r²SCAN run on tetragonal Hg3Sn2Se2Te3 in I4mm, tetragonal, external pressure of 2 GPa finished: density of states within about 0.2 eV of the Fermi level = 0.328 states/eV per atom
rev-vdW-DF2 run on hexagonal AlBAs2 in P-6m2, hexagonal (remark: doubtful) finished: density of states within about 0.2 eV of the Fermi level = 0.063 states/eV per atom
SCAN run on HfMoN2 in P-3m1 (remark: doubtful: it includes the strain energy of another functional's geometry) finished: formation energy = -0.99 eV/atom
r²SCAN run on cubic perovskite YAlO3 finished: hole mass (harmonic mean over directions) = 0.760 m_e
GGA-PBEsol run on rhombohedral CuCo in R-3m, rhombohedral finished: formation energy = 0.14 eV/atom
DFT-LDA run on hexagonal Au3Sn in P-6m2, hexagonal finished: volume = 18.3 Å³/atom
PET-OMat-S (machine-learned potential) run on orthorhombic Ag5PS4I2 in Amm2, orthorhombic finished: shear modulus (Hill average) = 9.64 GPa, Young's modulus (Hill average) = 26.26 GPa, Poisson's ratio (Hill average) = 0.362, longitudinal speed of sound in a polycrystal = 2.906 km/s, transverse speed of sound in a polycrystal = 1.350 km/s, elastic Debye temperature = 155.0 K
GGA-PBEsol run on tetragonal Mn2Sb, uniaxial strain ε = -1.5% along [001] finished: computed band gap = 0.00 eV
GFN1-xTB (tight binding) run on monoclinic In6N5P in Cm, monoclinic (remark: without LO-TO splitting) finished: highest zone-center phonon = 438 cm-1
GGA-PBEsol run on InLiTe in Pnma finished: hole mass (harmonic mean over directions) = 0.310 m_e
PET-OMat-S (machine-learned potential) run on β-InGaO3, +1.6% biaxial strain parallel to (001) finished: energy relative to the unstrained cell = 5.121 meV/atom, mean in-plane stress, positive in tension = 3.931 GPa
GGA-PBE run on trigonal GaAlAsSb in P3m1, trigonal, uniaxial strain ε = -1.6% along [0001] (remark: without LO-TO splitting) finished: highest zone-center phonon = 313 cm-1
GGA-PBE run on hexagonal SiO2 in P6222, hexagonal, biaxially strained by +2.4% in the (0001) plane, cell otherwise fixed finished: lowest optical phonon at the zone centre (negative if imaginary) = 94.59 cm⁻¹, mean electronic relative permittivity = 2.350 [experimental value: unstrained SiO2 (α-quartz, P3121): electronic permittivity = 2.4]
GGA-PBE run on Li2MgPb in Fm-3m finished: lattice constant a = 6.825 Å, density = 5.127 g/cm³, mean distance to the nearest neighbour = 2.955 Å [experimental value: a = 6.781 Å (Cu2MnAl type)]
r²SCAN run on Ti3MoSi3Ge in Pmm2, +2.4% biaxial strain in the (100) plane, other dimensions held finished: computed band gap = 0.00 eV
PET-OMat-S (machine-learned potential) run on tetragonal FePtNi6 in P4/mmm, tetragonal, -1.5% biaxial strain parallel to (001) finished: volume = 11.4 Å³/atom